Calculated properties

Task: estimate the r2SCAN+rVV10 result for K3Y2LuTe6 [C2/m] (remark: doubtful).
Answer: electron effective mass 0.47 m₀

Q: What does DFT (LDA) give for orthorhombic InGaAlAs3 [Imm2, #44]?
A: The electron effective mass is 0.04 m₀.

Task: estimate the DFT-r2SCAN result for rhombohedral ordered Mg0.5Hg0.5O [R-3m, #166].
Answer: electron effective mass 0.45 m₀

Task: estimate the SG4 result for rhombohedral Pb3MgSnTe5 [R3m, #160] (remark: doubtful).
Answer: electron effective mass 0.17 m₀